amorphous La2Si2O7, reaction La-O + HF → La-F + H-O of one molecule with one La-O bond, at one 2.45 Å bond picked as typical, with the attacked La bonded to 7 O, and the leaving O to 1 Si and 2 La at angles of 97° and 145° to the bond / r2SCAN+rVV10 (remark: a learned potential made the glass; other bonds change too; the molecule falls apart with no barrier) / zero-point correction to the reaction energy (from the free gas and the empty glass): 0.10 eV
non-crystalline HfO2 with 6.7 surface OH groups per square nanometer, phenylphosphonic acid adsorbed, 1.19 nm² cell, gas at 10 Pa / transition-state theory on optB88-vdW//r2SCAN+rVV10 (remark: not checked against measurements; one patch of a glass that a learned potential made) / log10 of the equilibrium fractional coverage by the intact molecule, ignoring reactions (250 °C): 0.0
amorphous Al2O3 with 7.2 OH per nm², reaction [C2H5O]* + Mo(NtBu)2(NMe2)2 → NMe2* + [C2H5O]Mo(NtBu)2(NMe2) (Mo(NtBu)2(NMe2)2 = bis(tert-butylimido)bis(dimethylamido)molybdenum) at a full inhibitor layer of ethanol (bound by EtOH + OH* → C2H5O* + H2O; 5.4 per nm²), 1.11 nm² cell, gas at 10 Pa / transition-state theory on optB88-vdW//r2SCAN+rVV10 (remark: not checked against measurements; crowded by its periodic images; from a constrained structure, not a true saddle; in the adsorbed product the ligand only bridges to the surface; one patch of a glass that a learned potential made; the constraint may raise the top; the products lie above the transition state; the slab has a lower form; with estimated vibrations) / log10 of the net rate per site in s⁻¹, ignoring competing reactions (150 °C): -15.1 / log10 of the net rate per site in s⁻¹, ignoring competing reactions (250 °C): -13.3 / log10 of the net rate per site in s⁻¹, ignoring competing reactions (350 °C): -12.0
amorphous InGaO_x (In/Ga = 1/1), O atom (bonded to 1 In and 2 Ga at 1.86 to 2.18 Å), defect-free, quenched sample 4 / r2SCAN with semicore states (remark: such values missed their lab check; a learned potential made the glass) / quadrupole coupling C_Q of ¹⁷O: 6.65 MHz
TiC in Fm-3m, Mn migration by the interstitial mechanism / r²SCAN / Bader charge of Mn (at the transition state): 0.62 e / magnetic moment of Mn (at the transition state): 0.0 μB / relaxation volume (at the transition state): 17.6 Å³ / shortest Mn-C distance (at the transition state): 1.78 Å / shortest Mn-Ti distance (at the transition state): 1.90 Å
Sn–O bond cleavage in Sn(OH)3-OSn(OH)3 (SnO2 cluster model) by acetic acid in aqueous solution, 3 further explicit waters, etchant at 1 mol/L, an alternative to the lowest path found, a path on which the metal first binds the new group / PBE0-D3(BJ)/SMD//B3LYP-D4 (remark: this method missed its lab check; the metal has fewer neighbors than in many solids, so may react far more easily than its film; the metal may hold too few waters; ωB97M-V's barriers on metals are below measured ones; forms with a further bridge, which can be much lower, were left out) / Gibbs energy barrier at 25 °C (largest rise from the reactants or any minimum reached first): 46.9 kJ/mol
vacancy-compensated Y-doped Pca2₁ ZrO2, Y on 12.5% of cation sites and vacancies on 3.12% of O sites, (001) film at +2% biaxial strain, one quasi-random Zr28Y4O62 cell, single domain, axis 1 the long one and 3 along the polarization as counted from fluorite / r2SCAN+rVV10 (remark: not checked against measurements; a more distorted form of the stress-free polar phase is lower) / piezoelectric constant e33: -1.71 C/m² / piezoelectric constant e31: -1.79 C/m² / piezoelectric constant e32: -1.51 C/m² / piezoelectric constant e15: -0.26 C/m² / piezoelectric constant e24: 0.57 C/m²
AlH(N(CH3)2) on the Al-terminated Al3Ti(110) surface / RPBE//rev-vdW-DF2 (remark: the same calculation in rev-vdW-DF2 missed its lab check) / formation energy (against Al(s), CH4(g), NH3(g) and H2(g)): 1.45 eV
Sr⁺ + O dissociation channel of isolated SrO⁺ / ωB97M-V//ωB97X-D3(BJ) (remark: not checked against measurements) / dissociation energy at 0 K: 3.53 eV
slab model of the cubic ZrO2 (100) surface (Fm-3m, free-standing, 2 cation layers), bare, held to its symmetry / HSE06 on r2SCAN+rVV10 geometries (remark: this method missed its lab check; keeps its phase only while its symmetry is held; the k-mesh can miss a band edge) / ionisation energy (from the bulk band edge, mean of both faces): 9.24 eV
Ni at the Σ7 (321)[-111] symmetric tilt grain boundary in bcc W, substituting for W, 1.06 solute atoms per nm² / r²SCAN / shortest Ni-W distance: 2.48 Å / Bader charge of the Ni solute: -0.55 e / expansion normal to the boundary, relative to the clean one: -0.07 Å
the aqueous cleavage of the In-P bond of In(OH)2(H2O)-PH2 (a cluster model of InP) by water, 3 further explicit waters, in pure water, hydrolysis / r2SCAN-D4/SMD//B3LYP-D4 (remark: this method missed its lab check; the change with temperature is unreliable; rough, as its top isn't a saddle; the metal has fewer neighbors than in many solids, so may react far more easily than its film; the metal may hold too few waters; ωB97M-V's barriers on metals are below measured ones) / log10 of the Eyring rate per bond in s⁻¹ (80 °C, in pure water): -3.0 / log10 of the Eyring rate per bond in s⁻¹ (160 °C, in pure water): -1.4
(110) face of bare molybdenum, ordered monolayer of the phosphonic acid C11H25O3P (R-PO(OH)2 → RPO3H* + ½ H2, R = undecyl), 3.58 molecules per nm², 1 per cell / rev-vdW-DF2 (remark: this kind of calculation missed its lab check; such changes were mostly too negative) / change in work function on coating: -1.95 eV
dissociation of MoBr(CO) into Mo(CO) and Br in the gas phase / B2GP-PLYP-D3(BJ)//ωB97X-D3(BJ) (remark: not checked against measurements) / bond dissociation energy at 0 K: 4.33 eV
NbO⁻ + NH2 channel of dissociative attachment to NbO(NH2) in the gas phase / PBE0-D3(BJ)//ωB97X-D3(BJ) (remark: not checked against measurements) / thermochemical threshold energy at 0 K: 2.58 eV
β-N4Si3, substitutional titanium impurity at the silicon site neighboring a nitrogen vacancy defect, charge -3, spin 1, on the N site with 3 Si at a mean 1.74 Å, about Cs symmetry, nucleus: Si with 4 N at 1.67 to 1.77 Å, 2.95 Å from the atom with the most spin, mean of 2 alike / DD-PBE0 on HSE06 geometries (remark: the ground state is unsure; the isotropic part lacks core polarization) / isotropic ²⁹Si hyperfine coupling a: -9.03 MHz / axial ²⁹Si hyperfine coupling b (A∥ = a + 2b): 0.54 MHz